Formula & Symmetry & System & experiment & Method & Remark & Result \\
\hline
tetragonal Ti4NiCu & #123 & cobalt replacing nickel, site fraction 1/4 & - & GGA-PBEsol & - & substitution energy 0.0 eV \\
monoclinic Mg3CdZn2S6 & #8 & neutral magnesium monovacancy (site 2 of 3), 36-atom simulation cell & - & GGA-PBEsol & doubtful: the moment doesn't fit the electron count, so bands are partly filled on this k-mesh & net spin moment of the cell 1.872 μB; largest spin moment on one atom 0.235 μB \\
Mo6SnSe8 Chevrel phase & - & arsenic replacing tin, site fraction 1/4 & - & r²SCAN & - & density of states within about 0.4 eV of the Fermi level 0.423 states/eV per atom \\
thortveitite-type Mn2P2O7 & C2/m & Bi substituting for Mn, 1 in 8 & - & LDA & not the ground state & net spin moment of the cell 36 μB; largest spin moment on one atom 4.839 μB \\
tetragonal Rb2PdF5 & #123 & neutral fluorine self-interstitial, 32-atom simulation cell & - & TM & doubtful: the average over energy may be far from the value at the Fermi level itself, and can even change the other way & density of states within about 0.4 eV of the Fermi level 0.216 states/eV per atom \\
rhombohedral Co2NiCu(11-20) surface & #160 & slab thickness = 6.2 Å & - & GGA-PBEsol & - & net moment 1.0 μB per atom \\
monoclinic Mo3S3SeTe2 & #8 & sheet, 1-layer slab & - & HSE06+BSE & - & binding energy of the lowest direct exciton 0.481 eV; energy of the lowest bright exciton 1.555 eV \\
cubic TmPd2Sn(110) surface & #225 & slab thickness = 4.7 Å & bulk TmPd2Sn (D0_3 (BiF3 type), Fm-3m): band gap 0 eV (a metal, no gap) & GGA-PBEsol & - & computed band gap 0.0 eV \\
trigonal Cu3AlGa2Te6 & #157 & - & - & rev-vdW-DF2 & - & density of states within about 0.4 eV of the Fermi level 0.299 states/eV per atom; energy of mixing from CuGaTe2 and CuAlTe2 in the P3m1 structure -1.908 meV/atom \\
Ti6Ru5Ir & Immm & Hf substituting for Ti (next to 2 Ir and 6 Ru), 1 in 12 & - & LDA & doubtful: it includes the strain energy of another functional's geometry & substitution energy 0.2 eV \\
Fr2MgF4 & I4/mmm & (100) surface, 6.3 Å film & - & r²SCAN+SOC & doubtful: it includes the strain energy of another functional's geometry & surface energy 0.4 J/m² \\
orthorhombic CsAlH2(100) surface & #63 & slab thickness = 14.8 Å & - & N12-SX & - & computed smallest direct gap 0.686 eV \\